Simulation summary

formula & symmetry & system & theory & remark & result \\
\hline
Ru$_7$Rh$_2$Pt$_5$ & P3m1, #156 & Fe$_{\mathrm{Rh}}$ (next to 3 Pt, 6 Rh and 3 Ru), x_Fe = 25% & GGA-PBEsol & - & density of states within about 0.4 eV of the Fermi level 1.125 states/eV per atom; spin polarisation near the Fermi level 1.63 %; largest spin moment on one atom 2.196 μB \\
Ba$_5$Sr$_4$ & I4/mmm, #139 & Sr$_{\mathrm{i}}^{0}$, 27-atom host supercell & r²SCAN & - & density of states within about 0.4 eV of the Fermi level 1.398 states/eV per atom \\
Hf$_6$CoPt & Pm$\bar{3}$, #200 & - & r²SCAN & - & density of states within about 0.4 eV of the Fermi level 1.124 states/eV per atom; energy of mixing from Hf3Pt and Hf3Co in the Pm-3n structure 4.605 meV/atom \\
UAu$_2$ & P6/mmm, #191 & Pt$_{\mathrm{Au}}$, site fraction 1/24 & rVV10 & not the ground state & density of states within about 0.4 eV of the Fermi level 1.551 states/eV per atom; spin polarisation near the Fermi level 58.16 %; net spin moment of the cell 25.95 μB; largest spin moment on one atom 1.913 μB \\
TiVCSi & Pmm2 & neutral Ti vacancy (4-fold site), 32-atom cell & HSE & - & density of states within about 0.4 eV of the Fermi level 0.412 states/eV per atom \\
Y2Ir6B & Fm-3m & - & r²SCAN & - & density of states within about 0.4 eV of the Fermi level 0.463 states/eV per atom; shear modulus (Hill average) 124.0 GPa; Young's modulus (Hill average) 317.1 GPa; elastic constant C11 386.8 GPa; elastic constant C12 164.8 GPa; elastic constant C44 133.5 GPa \\
Y$_3$Pd$_2$Al$_7$ & R$\bar{3}$m, #166 & Ag$_{\mathrm{Pd}}$, site fraction 1/8 & HSE & - & density of states within about 0.4 eV of the Fermi level 0.386 states/eV per atom \\
monoclinic Y4SiSbTe2 & P2/m, no. 10 & neutral Si_i, supercell size: 32 atoms & HISS & - & density of states within about 0.4 eV of the Fermi level 0.262 states/eV per atom \\